Computed values

[r2SCAN+rVV10] C2H10AlB5N2O10 (#7): compression modulus = 40 GPa
[r2SCAN+rVV10] BaAuBi3 (#31): volume per atom = 32 Å³/atom
[r2SCAN meta-GGA] YFe2Al (#51): mean atoms-in-molecules (AIM) charge on Y = 1.53 e, mean atoms-in-molecules (AIM) charge on Fe = -0.67 e, mean atoms-in-molecules (AIM) charge on Al = -0.19 e
[r2SCAN meta-GGA] Ti4MnIr5 (#123): calculated band gap = 0.0 eV
[r2SCAN meta-GGA] Ba2Au2Al6Ge3 (#107): volume-specific absorption cross-section σ_abs/V of a small sphere in H₂O (400–700 nm) = 10 μm²/μm³, volume-specific absorption cross-section σ_abs/V of a small sphere in H₂O (700–1350 nm) = 6.0 μm²/μm³
[r2SCAN meta-GGA] MnCu2Zn6 (#12): normalized volume derivative of the magnetic moment, (V/M)(dM/dV) = 0.57, bulk modulus = 107 GPa
[r2SCAN meta-GGA] CsNi(SCN)3 (#14): mean Bader basin volume V_Bader of Cs = 39.1 Å^3, mean Bader basin volume V_Bader of Ni = 9.8 Å^3, mean Bader basin volume V_Bader of C = 11.2 Å^3, mean Bader basin volume V_Bader of N = 18.0 Å^3, mean Bader basin volume V_Bader of S = 29.0 Å^3
[r2SCAN meta-GGA] NbRh2 (#62): volume-specific absorption cross-section σ_abs/V of a small sphere in H₂O (400–700 nm) = 7.5 μm²/μm³, volume-specific absorption cross-section σ_abs/V of a small sphere in H₂O (700–1350 nm) = 3.3 μm²/μm³